First-principles data

Crystal & Symmetry & System & Functional & Remark & Result & experiment \\
\hline
LiNbO2 & P63/mmc & - & GW (G0W0 from PBE) & - & calculated energy gap 2.43 eV & - \\
TiGeO4 & P21/c, monoclinic & - & MACE-MPA-0 (machine-learned potential) & - & formation energy per atom -2.46 eV/atom & - \\
NaCl-type AgI & - & - & WC & - & electron band mass 0.27 mₑ & AgI (phase not stated): electron mass = 0.53 m_e (weighted average over directions) \\
GeSi6C7 & R3m, rhombohedral & - & GGA-PBE & - & formation energy per atom -0.17 eV/atom & - \\
Al4InN5 & R-3m & - & PET-OMat-S (machine-learned potential) & - & Voigt–Reuss–Hill shear modulus 155.2 GPa; Hill Young's modulus EH 376.3 GPa; elastic constant C11 467.9 GPa; elastic constant C12 144.2 GPa; elastic constant C13 58.18 GPa; elastic constant C33 505.8 GPa & - \\
ordered Sc0.5Ga0.5N & P3m1, trigonal & ε_biax = +3% in the (11-20) plane & GGA-PBEsol & - & lowest q = 0 optical phonon frequency ν_opt (minus sign if imaginary) 137.5 cm^-1; average ε∞ 6.703; long-wavelength index of refraction (isotropic average) 2.589 & - \\
Fe3CoMn3 & Cm & +0.5% biaxial strain in the (100) plane & r²SCAN & doubtful & mean atomic volume 10.2 Å^3/atom & - \\
MgHgZn2S4 & P3m1, trigonal & - & MACE-MPA-0 (machine-learned potential) & without LO-TO splitting & highest Γ-point phonon frequency 358 cm^-1 & - \\
Hf2Cd & I4/mmm, tetragonal & - & TPSS & - & calculated energy gap 0.00 eV & - \\
Li2Ga5 & P4/mbm & - & PET-OMAD-S (machine-learned potential) & - & lowest q = 0 optical phonon frequency ν_opt (minus sign if imaginary) 44.27 cm^-1 & - \\
SnGeS2Se2 & Pm, monoclinic & +0.8% [001] uniaxial strain & PET-OMAD-S+D3(BJ) (machine-learned potential) & without LO-TO splitting & highest Γ-point phonon frequency 324 cm^-1 & - \\
TiTaNbN3 & I4mm, tetragonal & - & GGA-PBEsol & - & (ρλ)_c 6.205 10⁻¹⁶ Ω m² & - \\